Simulation summary

Q: What does rev-vdW-DF2 on r²SCAN+rVV10 geometries give for the reaction Zr-O + H2 → Zr-H + H-O of one molecule with one Zr-O bond in amorphous ZrO2 (at one 2.02 Å bond picked as typical, with the attacked Zr bonded to 7 O, and the leaving O to 3 Zr at angles of 107° and 145° to the bond) (remark: barely checked against measurements; a learned potential made the glass; other bonds change too; probably about 0.2 eV too low, to judge by coupled cluster on molecules; the search is unsure in glasses with a metal; includes the molecule's move from another atom, where it may react more easily; the attacked bond doesn't fully break)?
A: The activation barrier (from the molecule's lowest state beside the bond) is 1.43 eV.

Q: What does rev-vdW-DF2//r²SCAN+rVV10 give for the reaction Ru(dmbd)(CO)3 → Ru(dmbd)(CO)2* + CO* (Ru(dmbd)(CO)3 = tricarbonyl(2,3-dimethylbutadiene)ruthenium) at a full inhibitor layer of butanethiol (bound by BuSH → C4H9S* + ½ H2; 5.6 per nm²), less one molecule per cell, on TiN (100), bare (in-plane cell area 1.78 nm²) (remark: not checked against measurements; a spectator ligand has slipped on or left its metal; from a constrained structure, not a true saddle; its electronic state is in doubt; other bonds change too; the inhibitors move aside, over an unknown barrier; the reference layer relaxed to a lower form)?
A: The activation barrier (from the adsorbed state) is 2.99 eV.

Task: estimate the RPBE//r²SCAN+rVV10 result for the etch step (*Si)2(*SiF)SiF + HF(g) → (*Si)(*SiF)SiF2 + *SiH (HF breaking the Si-Si back bond; doped with P; P in place of a subsurface Si, two bonds from the site) on Si(100)-(2×1), with one F on each dimer atom (1.18 nm² cell) (remark: r2SCAN+rVV10 missed its lab check on barriers; a state is metallic, and so sensitive to the k-mesh; for very heavy doping, and the dopant's effect is uncertain by about 0.1 eV).
Answer: activation barrier (from the adsorbed state) 1.59 eV, transition-state energy (relative to the separated reactants) 1.59 eV and reverse barrier 1.67 eV

Task: estimate the r²SCAN+rVV10 result for the reaction Cl* + H* → HCl(g) (recombinative desorption) at neighbouring atoms of two dimers in one row (Si-Cl and Sn-H) on otherwise H-passivated Si(001)-2×1 surface (in-plane supercell area 2.36 nm²) (remark: this method missed its lab check on barriers; the saddle may be that of another motion).
Answer: activation barrier 2.25 eV, reverse barrier (from the adsorbed products) 0.04 eV and overall barrier (largest rise from any state to a later one, desorption included) 2.55 eV

Q: What does ωB97M-V//r²SCAN+rVV10 give for the ligand transfer F* + HCl → Cl* + HF, which hands Cl to a top In atom (originally bonded to 3 O and 3 F) on fluorinated In<sub>2</sub>O<sub>3</sub>(111) surface of the bixbyite phase at a F coverage of 3.4 nm⁻² (1.78 nm² slab cell) (remark: r2SCAN+rVV10 missed its lab check on barriers; a barrierless path may exist)?
A: The activation barrier (from the adsorbed state) is 0.40 eV, the transition-state energy (relative to the separated reactants) is 0.20 eV, the reverse barrier (from the adsorbed products) is 1.63 eV and the overall barrier (largest rise from any state to a later one, desorption included) is 1.00 eV.

Q: What does optB88-vdW//r²SCAN+rVV10 give for the reaction PH2(tBu) → C4H10P* + H* (by P-H scission, with the H going to the surface's O, opening one of the surface's Si-O bonds; PH2(tBu) = (tert-butyl)phosphine) on methylated amorphous SiO<sub>2</sub> with 2.8 Si-CH<sub>3</sub>/nm² and 1.4 OH/nm² (model of SiOCH) (in-plane cell area 1.45 nm²) (remark: r2SCAN+rVV10 missed its lab check on barriers; one patch of a glass that a learned potential made; the slab may have a lower form)?
A: The activation barrier (from the adsorbed state) is 3.01 eV and the transition-state energy (relative to the separated reactants) is 2.19 eV.

Q: What does HSE06-D3(BJ)//r²SCAN+rVV10 give for the reaction Mg(C5H5)2(g) + H* → MgC5H5* + C5H6(g) (exchange with a surface group; the molecule's C atom bonds to the surface group's H atom, and the rest of the molecule stays on the surface) at a surface N adatom on H-covered InN(0001)-2×2 with N adatoms (1.30 nm² cell) (remark: not checked against measurements; a barrierless path may exist; a higher saddle may lie on the way; the saddle covers only a later part of the step)?
A: The activation barrier (from the adsorbed state) is 1.63 eV, the transition-state energy (relative to the separated reactants) is 0.18 eV, the reverse barrier (from the adsorbed products) is 0.36 eV and the overall barrier (largest rise from any state to a later one, desorption included) is 2.06 eV.

Q: What does rev-vdW-DF2//r²SCAN+rVV10 give for the reaction SiH3CH3(g) → SiH2CH3* + H* (dissociative adsorption) at the two atoms of one dimer (bare Si and bare Si) on clean Si(001)-2x1, one subsurface Ge just under the site (in-plane supercell area 2.36 nm²) (remark: r2SCAN+rVV10 missed its lab check on barriers)?
A: The activation barrier (from the adsorbed state) is 0.40 eV, the transition-state energy (relative to the separated reactants) is -0.16 eV, the reverse barrier is 1.95 eV and the overall barrier (largest rise from any state to a later one) is 0.40 eV.

Task: estimate the ωB97M-V//r²SCAN+rVV10 result for the ligand transfer F* + AlCl(CH3)2 → Cl* + AlF(CH3)2, which hands Cl to a top Hf atom (originally bonded to 5 F and 3 O) on fluorinated m-HfO<sub>2</sub>(-111) with 18.3 F/nm² (1.31 nm² slab cell) (remark: r2SCAN+rVV10 missed its lab check on barriers; a lower path may exist; the starting site has a lower form; the surface is metastable, as it has a lower form).
Answer: activation barrier (from the adsorbed state) 0.71 eV, transition-state energy (relative to the separated reactants) -0.79 eV and reverse barrier (from the adsorbed products) 0.30 eV

Task: estimate the r²SCAN+rVV10 result for the reaction nPrCOOH → C4H7O2* + H* (by O-H scission; nPrCOOH = butanoic acid) on amorphous Al<sub>2</sub>O<sub>3</sub> with 7.2 OH/nm² (in-plane cell area 1.11 nm²) (remark: this method missed its lab check on barriers; one patch of a glass that a learned potential made; the slab has a lower form).
Answer: activation barrier (from the adsorbed state) 0.31 eV and transition-state energy (relative to the separated reactants) -1.24 eV

Task: estimate the r²SCAN on r²SCAN+rVV10 geometries result for the reaction Si-CH3 + H2O → Si-OH + CH4 of one molecule with one Si-CH3 bond in carbon-doped oxide (SiCOH) with one CH3 per Si (amorphous Si<sub>22</sub>C<sub>22</sub>O<sub>33</sub>H<sub>66</sub> model) (for the bond with the lowest-energy transition state found) (remark: barely checked against measurements; the glass is a bond-switching model; probably about 0.2 eV too low, to judge by coupled cluster on molecules).
Answer: activation barrier (from the molecule's lowest state beside the bond) 1.92 eV

Task: estimate the r²SCAN+rVV10 result for the reaction C2H5S* → C2H4 + SH* at a full inhibitor layer of ethanethiol (bound by EtSH → C2H5S* + ½ H2; 5.9 per nm²) on bare Mo(110) surface (in-plane cell area 1.54 nm²) (remark: this method missed its lab check on layers' densities and losses).
Answer: activation barrier 1.38 eV, reaction energy (to the adsorbed products) 1.18 eV, reaction energy (to the separated products) 1.45 eV and desorption energy of the gaseous product 0.27 eV

Q: What does rev-vdW-DF2//r²SCAN+rVV10 give for the reaction MoOCl3* + H2 → MoHOCl2* + HCl on (0001) face of AlN with NH<sub>2</sub> on three quarters of the surface aluminum atoms and NH<sub>3</sub> on the remainder, after MoOCl<sub>4</sub> converts one N-H* site to N-MoOCl<sub>3</sub>* with loss of HCl (in-plane cell area 1.00 nm²) (remark: not checked against measurements; the polar slab has an unscreened field; the precursor's own reaction is doubtful; the reference surface relaxed to a lower form)?
A: The activation barrier (from the adsorbed state) is 0.89 eV, the transition-state energy (relative to the separated reactants) is 0.82 eV, the reaction energy (from the separated reactants to the adsorbed products) is 0.82 eV, the reaction energy (from the separated reactants to the separated products) is 1.35 eV and the desorption energy of the gaseous product is 0.53 eV.

Q: What does r²SCAN on r²SCAN+rVV10 geometries give for the reaction Si-N + CH3OH → Si-OCH3 + H-N of one molecule with one Si-N bond in Si<sub>44</sub>N<sub>62</sub>H<sub>26</sub> model of a-SiN:H with 20% hydrogen content (bond selected as typical, Si–N distance 1.76 Å, first shell of 4 N for the attacked Si and 3 Si for the leaving N, Si–N–Si angles involving the bond 120°, 122°) (remark: barely checked against measurements; the glass is a bond-switching model; other bonds change too; probably about 0.2 eV too low, to judge by coupled cluster on molecules; the highest of 2 saddles; the attacked bond doesn't fully break; a higher saddle may lie on the way)?
A: The activation barrier (from the molecule's lowest state beside the bond) is 2.63 eV.

Task: estimate the RPBE//r²SCAN+rVV10 result for the reaction PH3(g) → PH2* + H* (dissociative adsorption; PH2 goes to the Si atom and H to the C atom) at an atom of a step's edge and a top atom bonded to it (bare C and bare Si) on otherwise hydrogen-covered (0001) face of 4H-SiC with bilayer steps (in-plane supercell area 2.62 nm²) (remark: r2SCAN+rVV10 missed its lab check on barriers).
Answer: activation barrier (from the adsorbed state) 0.65 eV, transition-state energy (relative to the separated reactants) 0.17 eV and reverse barrier 2.66 eV

Task: estimate the rev-vdW-DF2//r²SCAN+rVV10 result for the reaction HfCp(NMe2)3 → Hf(C5H5)(NMe2)2* + NMe2* (HfCp(NMe2)3 = (cyclopentadienyl)tris(dimethylamido)hafnium) at a full inhibitor layer of methanethiol (bound by MeSH → CH3S* + ½ H2; 8.1 per nm²), less one molecule per cell, on bare W(110) surface (in-plane cell area 1.48 nm²) (remark: not checked against measurements; from a constrained structure, not a true saddle; its electronic state is in doubt; the reference layer relaxed to a lower form).
Answer: activation barrier (from the adsorbed state) 5.05 eV

Task: estimate the rev-vdW-DF2 on r²SCAN+rVV10 geometries result for the reaction Si-OH + HCl → Si-Cl + H2O of one molecule with one Si-OH bond in a-SiO<sub>2</sub> with OH:Si = 1:6 (Si<sub>36</sub>O<sub>75</sub>H<sub>6</sub> cell) (for the bond with the lowest-energy transition state found) (remark: barely checked against measurements; the glass is a bond-switching model; probably about 0.2 eV too low, to judge by coupled cluster on molecules).
Answer: activation barrier (from the molecule's lowest state beside the bond) 0.87 eV

Q: What does r²SCAN+rVV10 give for the reaction C3H9Si* + H2O → C3H10OSi + H* at a full inhibitor layer of (dimethylamino)trimethylsilane (bound by SiMe3(NMe2) + H* → SiC3H9* + C2H7N; 2.7 per nm²) on a-MoO<sub>3</sub> surface (4.1 OH nm⁻²) representing the native oxide of molybdenum (in-plane cell area 1.46 nm²) (remark: this method missed its lab check on layers' densities and losses; an approximate top, which may be no true saddle; one patch of a glass that a learned potential made)?
A: The activation barrier (from the adsorbed state) is 1.29 eV and the transition-state energy (relative to the separated reactants) is 0.84 eV.

Task: estimate the rev-vdW-DF2//r²SCAN+rVV10 result for the etch step ClF3(g) → ClF2 (near the surface, with no covalent bond to it) + F (on 1 C), where the ClF2 is held as an anion (ClF3 breaking its Cl-F bond) on free sheet of graphene (1.30 nm² slab cell) (remark: not checked against measurements).
Answer: activation barrier (from the start of the path) 0.24 eV, transition-state energy (relative to the separated reactants) -0.29 eV and reverse barrier 0.42 eV

Q: What does RPBE//r²SCAN+rVV10 give for the ligand transfer F* + SiCl2(CH3)2 → Cl* + SiFCl(CH3)2, which hands Cl to a top Sn atom (originally bonded to 6 F) on (001) SnF<sub>4</sub> (1.65 nm² slab cell) (remark: r2SCAN+rVV10 missed its lab check on barriers; a higher saddle may lie on the way)?
A: The activation barrier (from the adsorbed state) is 1.11 eV, the transition-state energy (relative to the separated reactants) is 1.38 eV, the reverse barrier (from the adsorbed products) is 1.75 eV and the overall barrier (largest rise from any state to a later one, desorption included) is 1.38 eV.

Task: estimate the rev-vdW-DF2//r²SCAN+rVV10 result for the reaction N-H* + hexyne → N-(hexyne·H)* (hexyne = 3-hexyne) on amorphous Si3N4 with 4.3 NH2 and 4.3 NH per nm² (1.16 nm² cell) (remark: r2SCAN+rVV10 missed its lab check on barriers; its edge-sharing tetrahedra may be unusually reactive; one patch of a glass that a learned potential made; the slab has a lower form).
Answer: activation barrier (from the adsorbed state) 1.79 eV and transition-state energy (relative to the separated reactants) 1.10 eV

Task: estimate the RPBE//r²SCAN+rVV10 result for the reaction Ti(NMe2)4 → C8H23N4Ti* + H* (by C-H scission; Ti(NMe2)4 = tetrakis(dimethylamido)titanium) on bare Ru(0001) surface (in-plane cell area 1.01 nm²) (remark: r2SCAN+rVV10 missed its lab check on barriers; crowded by its periodic images).
Answer: activation barrier (from the adsorbed state) 0.45 eV and transition-state energy (relative to the separated reactants) 1.00 eV

Task: estimate the rev-vdW-DF2//r²SCAN+rVV10 result for the reaction Ge-H* + Ge2H6 → Ge-GeH2(GeH3)* + H2 on Ge(100)-2×1:H, with a single H on every dimer atom (in-plane cell area 1.28 nm²) (remark: r2SCAN+rVV10 missed its lab check on barriers; a lower path may exist).
Answer: activation barrier (from the adsorbed state) 1.47 eV and transition-state energy (relative to the separated reactants) 1.13 eV

Q: What does rev-vdW-DF2//r²SCAN+rVV10 give for the ligand transfer F* + Hacac → acac* + HF, which hands acac to a top Sc atom (originally bonded to 5 F) on ScF<sub>3</sub>(100) at its fivefold site (1.62 nm² slab cell) (remark: r2SCAN+rVV10 missed its lab check on barriers; a higher saddle may lie on the way; a lower path may exist)?
A: The activation barrier (from the adsorbed state) is 1.00 eV, the transition-state energy (relative to the separated reactants) is -0.62 eV, the reverse barrier (from the adsorbed products) is 0.90 eV and the overall barrier (largest rise from any state to a later one, desorption included) is 1.00 eV.